[r2SCAN+U shifted to the HSE06 gap] Li4CoFe3(PO4)4 in Pm: zero-frequency electronic refractive index = 1.70, high-frequency dielectric constant ε∞ = 2.90, real refractive index (589 nm) = 1.72, long-wavelength Δn = 0.013, birefringence Δn at 589 nm = 0.011, V-number = 58
[r2SCAN+rVV10 shifted to the HSE06 gap] K₃YU₂Te₆ in C2/m, #12: zero-frequency electronic refractive index = 2.55, high-frequency dielectric constant ε∞ = 6.52, real refractive index (589 nm) = 2.24, long-wavelength Δn = 0.320, birefringence Δn at 589 nm = 0.134, photon energy at which the direct absorption coefficient reaches 1 μm⁻¹ = 1.28 eV
[r2SCAN+rVV10 shifted to the HSE06 gap] C₁₄H₁₀ClN₃Pt in C2/c, #15: zero-frequency electronic refractive index = 2.06, high-frequency dielectric constant ε∞ = 4.25, real refractive index (589 nm) = 2.25, long-wavelength Δn = 0.737, birefringence Δn at 589 nm = 1.030, photon energy at which the direct absorption coefficient reaches 1 μm⁻¹ = 2.64 eV
[r2SCAN shifted to the HSE06 gap] Sr₃Ge₂B₆O₁₆ in P1̄, #2: zero-frequency electronic refractive index = 1.68, high-frequency dielectric constant ε∞ = 2.82, real refractive index (589 nm) = 1.69, long-wavelength Δn = 0.027, birefringence Δn at 589 nm = 0.028, V-number = 75
[r2SCAN+U+rVV10 shifted to the HSE06 gap] Tl₄VBr₇ in C2/m, #12: zero-frequency electronic refractive index = 2.19, high-frequency dielectric constant ε∞ = 4.80, real refractive index (589 nm) = 2.30, long-wavelength Δn = 0.115, birefringence Δn at 589 nm = 0.152, photon energy at which the direct absorption coefficient reaches 1 μm⁻¹ = 1.84 eV
[r2SCAN shifted to the HSE06 gap] CaGa₂Sb₂O₇ in R32, #155: zero-frequency electronic refractive index = 1.89, high-frequency dielectric constant ε∞ = 3.58, real refractive index (589 nm) = 1.94, long-wavelength Δn = 0.107, birefringence Δn at 589 nm = 0.126, V-number = 24
[r2SCAN shifted to the HSE06 gap] CePN₃ in Cmcm, #63: zero-frequency electronic refractive index = 2.57, high-frequency dielectric constant ε∞ = 6.63, real refractive index (589 nm) = 2.85, long-wavelength Δn = 0.113, birefringence Δn at 589 nm = 0.154, photon energy at which the direct absorption coefficient reaches 1 μm⁻¹ = 2.63 eV
[r2SCAN+rVV10 shifted to the HSE06 gap] C₃₆H₃₄N₂ in P1̄, #2: zero-frequency electronic refractive index = 1.88, high-frequency dielectric constant ε∞ = 3.53, real refractive index (589 nm) = 2.02, long-wavelength Δn = 0.453, birefringence Δn at 589 nm = 0.700, photon energy at which the direct absorption coefficient reaches 1 μm⁻¹ = 2.91 eV